Simulation summary

| crystal | symmetry | system | theory | remark | total magnetic moment per atom [Bohr magnetons per atom] |
|---|---|---|---|---|---|
| tetragonal rhenium manganese indium carbide Re₃Mn₃In₂C₂ | P4̄m2 | - | GGA-PBEsol | not the ground state | 0.64 |
| ZnMn2O4 | Imma | - | DFT-LDA | - | 0.29 |
| cubic Mo-Co compound Mo₂Co | Fm3̄m | at p = 2.5 GPa | DFT-LDA | not the ground state; doubtful | 0.00 |
| VMoSSeTe2 | P3m1 | at 0.5 GPa | PBE+D3(BJ) | - | 0.13 |